Computed values

We ran LDA on InTaF6 in Fm-3m and found that its electron band mass is 2.51 m₀.
When RbKSe in Pnma is calculated with r2SCAN+D3(BJ)-ATM, the electron band mass is 0.29 m₀.
We ran r2SCAN+D3(BJ) on Mg2SiGeSe6 in R3 and found that its electron band mass is 0.36 m₀.
When FrScS2 in P63/mmc is calculated with PBEsol, the electron band mass is 0.49 m₀.